crystal	system	functional	remark	result
non-crystalline In–Ga–Zn oxide with [In]:[Ga]:[Zn] = 10:1:1	O atom (bonded to 3 In and 1 Zn; 3.74 Å from the defect) at interstitial H (charge -1; as a hydroxyl; nearest metals Zn at 2.5 Å, In at 2.6 Å, In at 2.6 Å, In at 3.0 Å and In at 3.3 Å)	LAK on r2SCAN geometries	such values missed their lab check; a learned potential made the glass; it may ionize in a larger cell; metals trap two of the electrons, and in HSE06 such forms are almost never as stable as charge +1	¹⁷O NMR quadrupolar coupling parameter C_Q -2.69 MHz
gaseous triethylborane (BEt3)	C atom (bonded to 2 H, C and B; one of 3 alike), isolated molecular species	r2SCAN on r2SCAN+rVV10 geometries	-	ground-state Bader charge of C -0.62 e; QTAIM charge of C in the presence of the core hole, including the hole's charge -1.33 e